Mn₂PtPd₅ (P4/mmm, #123), -1.6% biaxial strain in the (110) plane / GGA-PBEsol / volume per atom: 14.1 Å^3/atom
Pt₃Pd₄NiSi₈ (Pm, #6), -3% uniaxial strain along [100] / LDA / d_max from Pt to its first coordination shell: 2.904 Å / mean lateral strain ε_lat: 1.083 %